{"formula": "CH3NHC(ads) → CH3NC(ads) + H(ads) on the W(110) surface", "xc": "optB88-vdW//rev-vdW-DF2", "remark": "the same calculation in rev-vdW-DF2 missed its lab check", "energy barrier for the surface reaction from the adsorbed initial state [eV]": 1.14}
{"formula": "the reaction Mo(NH3)F3* → MoF3* + NH3* on Mo/N-terminated β-Mo2N(001)", "xc": "RPBE//rev-vdW-DF2", "energy barrier for the surface reaction from the adsorbed initial state [eV]": 1.03}
{"formula": "splitting of adsorbed cyclo[CH(SiCl2)CHCHCHCH] into surface-bound Cp and SiCl2 fragments on the RhSi(011) slab terminated by silicon (MnP-type phase, cell edges b < a < c)", "xc": "rev-vdW-DF2", "remark": "this method missed its lab check", "energy barrier for the surface reaction from the adsorbed initial state [eV]": 0.96}
{"formula": "reaction W((CH3)3CN)(N(CH3)2)2* → W((CH3)3CN)(N(CH3)2)* + N(CH3)2* on Si-terminated tetragonal WSi2(112)", "xc": "RPBE//rev-vdW-DF2", "remark": "the barrier may be too low, as DFT didn't follow the whole path", "energy barrier for the surface reaction from the adsorbed initial state [eV]": 0.06}
{"formula": "the reaction CH3N(CH)CH2* → CH3N(CH)CH* + H* on Mo(110)", "xc": "rev-vdW-DF2", "remark": "this method missed its lab check", "energy barrier for the surface reaction from the adsorbed initial state [eV]": 0.49}
{"formula": "the reaction cyclo[CH2CH2CH2CHCHCH]* → chd* + H* on Ir(111)", "case": "chd: 1,3-cyclohexadiene", "xc": "optB88-vdW//rev-vdW-DF2", "remark": "the same calculation in rev-vdW-DF2 missed its lab check", "energy barrier for the surface reaction from the adsorbed initial state [eV]": 0.66}
{"formula": "bond scission in CH3C* to give CH3* and a carbon adatom on the Si-terminated PtSi(011) facet (axes ordered b < a < c)", "xc": "rev-vdW-DF2", "remark": "this method missed its lab check; the surface itself rearranges", "energy barrier for the surface reaction from the adsorbed initial state [eV]": 2.71}
{"formula": "the reaction TaF5* → TaF4* + F* on Al-terminated Al3Ta(110)", "xc": "rev-vdW-DF2", "remark": "this method missed its lab check", "energy barrier for the surface reaction from the adsorbed initial state [eV]": 0.11, "saddle-point energy with respect to the gaseous reactant [eV]": -2.10}
{"formula": "c-C5H5(a) → c-[CCHCHCHCH](a) + H(a) on Ni(111)", "xc": "r2SCAN+rVV10//rev-vdW-DF2", "remark": "the same calculation in rev-vdW-DF2 missed its lab check", "energy barrier for the surface reaction from the adsorbed initial state [eV]": 1.25}
{"formula": "bond-breaking step that turns adsorbed CNH2 into adsorbed CNH plus hydrogen adatom on Al/Ir-terminated IrAl(110)", "xc": "RPBE//rev-vdW-DF2", "energy barrier for the surface reaction from the adsorbed initial state [eV]": 1.34}
{"formula": "bond-breaking step that turns adsorbed CH3CH(CH2)CH3 into adsorbed CH3CH(CH)CH3 plus hydrogen adatom on Al/Ni-terminated NiAl(110)", "xc": "optB88-vdW//rev-vdW-DF2", "remark": "the same calculation in rev-vdW-DF2 missed its lab check", "energy barrier for the surface reaction from the adsorbed initial state [eV]": 0.83}
{"formula": "the reaction CHCCH* → CHC* + CH* on Ni/Si-terminated NiSi(111) precovered with 10.4 Si per nm²", "case": "1.16 nm² cell", "xc": "optB88-vdW//rev-vdW-DF2", "remark": "the same calculation in rev-vdW-DF2 missed its lab check on clean surfaces' barriers; the surface itself rearranges", "energy barrier for the surface reaction from the adsorbed initial state [eV]": 2.31, "ETS − E(separately adsorbed products) [eV]": 2.38, "change in apparent activation energy relative to the clean surface, both measured from the gas phase [eV]": 0.38}
{"formula": "the reaction N2H4* → 2 NH2* on Rh(111)", "xc": "r2SCAN+rVV10//rev-vdW-DF2", "remark": "the same calculation in rev-vdW-DF2 missed its lab check; the slab's lower magnetic state isn't used", "energy barrier for the surface reaction from the adsorbed initial state [eV]": 0.49, "saddle-point energy with respect to the gaseous reactant [eV]": -1.28}
{"formula": "CH2NH2* → CHNH2* + H* on the Sc/Si-terminated ScSi(010) surface (lattice constants c < a < b)", "xc": "RPBE//rev-vdW-DF2", "energy barrier for the surface reaction from the adsorbed initial state [eV]": 1.75}
{"formula": "formation of surface-bound cyclopentadiene and H* from cyclo[CH2CH2CHCHCH]* on TiN(100) terminated by both nitrogen and titanium", "xc": "optB88-vdW//rev-vdW-DF2", "remark": "the same calculation in rev-vdW-DF2 missed its lab check", "energy barrier for the surface reaction from the adsorbed initial state [eV]": 1.18}
{"formula": "dissociation of adsorbed CH2N into adsorbed CH2 and adsorbed N on the Si-terminated (021) surface of C49-TiSi2 (indexed with a < c < b)", "xc": "r2SCAN+rVV10//rev-vdW-DF2", "remark": "the same calculation in rev-vdW-DF2 missed its lab check", "energy barrier for the surface reaction from the adsorbed initial state [eV]": 0.91}
{"formula": "surface reaction CH2CHCHCCHCH_ads → CHCHCCHCH_ads + CH2_ads over Cu(111)", "xc": "RPBE//rev-vdW-DF2", "remark": "the saddle has no imaginary mode on a rigid slab", "energy barrier for the surface reaction from the adsorbed initial state [eV]": 1.63}
{"formula": "scission of chemisorbed SiH3SiH into adsorbed SiH3 and adsorbed SiH on CsCl-type RuSi(110) with Ru/Si termination", "xc": "optB88-vdW//rev-vdW-DF2", "remark": "the same calculation in rev-vdW-DF2 missed its lab check; a bond is so stretched that an adsorbate may be little more than its pieces", "energy barrier for the surface reaction from the adsorbed initial state [eV]": 0.63}
{"formula": "reaction Ru(CH3C(CH2)CHC(CH2)CH2)(EtCp)* → Ru(EtCp)* + CH3C(CH2)CHC(CH2)CH2* on Ru(10-15)", "xc": "rev-vdW-DF2", "remark": "this method missed its lab check", "energy barrier for the surface reaction from the adsorbed initial state [eV]": 0.15}
{"formula": "the reaction Ni(NO)* → Ni* + NO* on Si-terminated NiSi2(111)", "xc": "optB88-vdW//rev-vdW-DF2", "remark": "the same calculation in rev-vdW-DF2 missed its lab check", "energy barrier for the surface reaction from the adsorbed initial state [eV]": 0.39}
{"formula": "bond-breaking step that turns adsorbed SiCl2F into adsorbed SiCl2 plus fluorine adatom on Co/Si-terminated CoSi(100)", "xc": "optB88-vdW//rev-vdW-DF2", "remark": "the same calculation in rev-vdW-DF2 missed its lab check; the top lies below the separated reactants or products", "energy barrier for the surface reaction from the adsorbed initial state [eV]": 0.44}
{"formula": "the reaction Co(tmeda)* → Co(CH3N(CH3)CH2CHN(CH3)CH3)* + H* on Si-terminated CoSi2(111)", "case": "tmeda: tetramethylethylenediamine", "xc": "r2SCAN+rVV10//rev-vdW-DF2", "remark": "the same calculation in rev-vdW-DF2 missed its lab check; the barrier may be too low, as DFT didn't follow the whole path", "energy barrier for the surface reaction from the adsorbed initial state [eV]": 0.86}
{"formula": "the reaction Al(CH3CH(CH3)O)Cl2* → AlCl2* + CH3CH(CH3)O* on Al-terminated Al3Ti(110)", "xc": "r2SCAN+rVV10//rev-vdW-DF2", "remark": "the same calculation in rev-vdW-DF2 missed its lab check", "energy barrier for the surface reaction from the adsorbed initial state [eV]": 0.97, "saddle-point energy with respect to the gaseous reactant [eV]": -1.85}
{"formula": "the reaction SiHI2* → SiHI* + I* on Si-terminated ZrSi2(021) (axes c < a < b)", "xc": "RPBE//rev-vdW-DF2", "energy barrier for the surface reaction from the adsorbed initial state [eV]": 0.16}